Computed values

Formula	Space group	Functional	Remark	Enthalpy of formation [eV atom⁻¹]
trigonal Pt3SSe2Te3	P3m1	DFT-LDA	doubtful: it includes the strain energy of another functional's geometry	-0.38
tetragonal Sc3Au2Ag	P4/mmm	r2SCAN meta-GGA	-	-0.69
orthorhombic In3AlN2Sb2	Amm2	PET-OMat-S (machine-learned potential)	-	0.15
orthorhombic Ga3N2P	Cmc21	PET-OMAD-S (machine-learned potential)	-	-0.43